r2SCAN+rVV10 shifted to the HSE06 gap gives monoclinic YSmCs2S4 (P2/m, no. 10) (remark: 4f levels left out) an absorption threshold for vertical transitions at α = 1 μm⁻¹ of 3.49 eV, a calculated optical absorption onset relative to E_g of 0.48 eV, an absorption threshold for vertical transitions at α = 10 μm⁻¹ of 3.69 eV, a direct absorption coefficient at 589 nm of 0.00 per μm and a theoretical maximum power conversion efficiency of a 0.5 μm thick solar cell from direct absorption of 1.3 %. r²SCAN gives Sc8GeSe4S3 (R-3m) a size of the S NMR quadrupolar coupling C_Q of 1.05 MHz and a highest S NQR frequency of 0.539 MHz.